Computed values

formula; symmetry; case; method; vacuum work function [eV]
NiAs-type CrSb(10-10) surface; P63/mmc; 3.4 Å film; WC; 4.71